| crystal | space group | method | density of states at the Fermi level with spin-orbit coupling [per eV per atom] |
|---|---|---|---|
| Tm₃Cu₄Sn₄ | C2/m | r²SCAN | 0.21 |